First-principles data

compound	symmetry	system	theory	remark	luminescence band maximum for radiative capture of an electron by the defect with charge +2 [eV]
ordered Ga0.125Al0.875N	Cm	Mo at the Ga position, ordered alloy	r2SCAN with HSE06 band edges	such peaks were too low in GaN	2.86